Simulation summary

O vacancy near the amorphous Al₂O₃/β-Ga₂O₃(2̄01) interface, within non-crystalline Al₂O₃, 3.1 Å from interface no. 1
functional: TASK
remark: one site in one model; a metastable level in HSE06; the same calculation in HSE06 missed its lab check
ε(+1/0) − E_VBM(β-Ga₂O₃): 3.80 eV